DFT results

B19 RhMo, uniaxial [010] strain of -1.2%
functional: DFT-PBEsol
lowest ω_opt(Γ) (< 0 if imaginary): 87.13 1/cm

Cs5FrH2F4 (C2/m)
functional: DFT-r2SCAN
heat of formation: -2.0 eV/atom

ZrSc2O (P63/mmc)
functional: DFT-HSE06
lowest ω_opt(Γ) (< 0 if imaginary): 54.04 1/cm

SnTiHfO6 (P312), 3 GPa
functional: DFT-PBEsol
remark: without LO-TO splitting
top zone-centre optical mode: 725 1/cm

Nb2HfC3 (Immm), on the lattice of Nb2TiC3
functional: r2SCAN+SOC
near-Fermi-level density of states (DOS, window half-width ≈ 0.2 eV): 0.276 states/eV per atom

BiAsTe2S (P2/m)
functional: PET-MAD-S 1.6+D3(BJ) (machine-learned potential)
remark: without LO-TO splitting
top zone-centre optical mode: 249 1/cm

SnZrNbSe6 (R3)
functional: DFT-HSE06
near-Fermi-level density of states (DOS, window half-width ≈ 0.2 eV): 0.214 states/eV per atom

ordered Sr0.5Ca0.5O (P4/nmm), superlattice period 2 + 2
functional: DFT-PBEsol
atomic volume: 15 Å³/atom

Pb2Sn4SeTe5 (P3m1)
functional: DFT-HSE06
theoretical direct band gap: 0.352 eV

BaZrS3 (Cmmm)
functional: DFT-r2SCAN
lowest ω_opt(Γ) (< 0 if imaginary): 48.69 1/cm

AgAuSb4 (P2/m)
functional: DFT-PBEsol
heat of formation: 0.0 eV/atom

BaAgN2 (P4/mmm)
functional: DFT-HSE06
remark: doubtful: it includes the strain energy of another functional's geometry
heat of formation: 1.0 eV/atom

Ag2N2C2SO (Pm)
functional: MACE-MPA-0+D3(BJ) (machine-learned potential)
remark: doubtful: it relaxed to a cell whose proportions differ from the given one's by over 8%
heat of formation: 0.0 eV/atom

LaFe2 (Fd-3m)
functional: DFT-PBEsol
atomic volume: 16 Å³/atom

YSi2TaO8 (I-4m2)
functional: PET-OMAD-S (machine-learned potential)
atomic volume: 11 Å³/atom

AlInCu2S4 (I-42m)
functional: r2SCAN+D3(BJ)-ATM
remark: without LO-TO splitting
top zone-centre optical mode: 459 1/cm